Calculated properties

protactinium(IV) chloride (#141), (001) surface plane, 9.4 Å film by hybrid DFT (HSE06) => magnetic moment 0.20 μB per atom
Al3Ni2Mn, thin (110)-oriented layer, about 8 Å thick, with In for the outermost Al by DFT (PBEsol) => magnetic moment 0.44 μB per atom
Fe2YBSi (#107), (100) surface plane, 7.4 Å film by HISS => magnetic moment 0.93 μB per atom
PdNi3 (C2/m), (010) surface, 3.9 Å film by hybrid DFT (HSE06) (remark: doubtful: the cells may be in different spin or electronic states, so their differences needn't come from the stated change) => magnetic moment 0.83 μB per atom
Nb2Fe2O7 (#12) by r²SCAN+rVV10 => magnetic moment 0.73 μB per atom
ZrMn2B2 (I4/mmm) by DFT (PBEsol) => magnetic moment 0.39 μB per atom
Fe5Ta4Sc (#123) by DFT (r2SCAN) => magnetic moment 0.33 μB per atom
O′3-type Na3SbCo2O6, (010) surface plane, 13.6 Å film by DFT (PBEsol) => magnetic moment 0.50 μB per atom
Al2CoFe4 (#166) by vdW-DF2 => magnetic moment 1.18 μB per atom
IrLa3O7 (#63) by N12 => magnetic moment 0.18 μB per atom
CuNiCo2 (#160), (11-20) surface plane, 7.4 Å film by DFT (r2SCAN) => magnetic moment 1.10 μB per atom
Ni (Fm-3m) by PBEsol+SOC => magnetic moment 0.61 μB per atom [measured: saturation moment per atom 0.615 μB]